DFT results

When the Pt_Si–Se_Si center in Si (charge +1, spin 1/2, about C1 symmetry, nucleus: Se with 3 Si at 2.43 Å and 1 Pt at 2.52 Å, part of the defect, 2.52 Å from the atom with the most spin) is calculated with DD-PBE0 on HSE06 geometries (remark: sensitive to the k-mesh; rough, as it's sensitive to the k-mesh; the isotropic part lacks core polarization), the isotropic ⁷⁷Se hyperfine coupling a is -14.0 MHz and the axial ⁷⁷Se hyperfine coupling b (A∥ = a + 2b) is -2.79 MHz.